Simulation summary

Q: What does DFT (r2SCAN) give for Mn$_{2}$ZnO$_{6}$ [P$\bar{3}$1m]?
A: The density of states within about 0.2 eV of the Fermi energy is 0.411 states/eV per atom, the spin polarization around the Fermi energy is 100 %, the shear modulus (VRH average) is 61.14 GPa, the isotropic Young's modulus in the Voigt–Reuss–Hill (VRH) scheme is 163.1 GPa, the c$_{11}$ is 306.8 GPa and the c$_{12}$ is 130.2 GPa.